DFT results

Crystal, Space group, Functional, Result
Zn9Pd2Ca3(123) slab, Immm, DFT (r2SCAN), vacuum work function 3.59 eV
PrCoGe3, I4mm, DFT (r2SCAN), ΔEf -0.52 eV per atom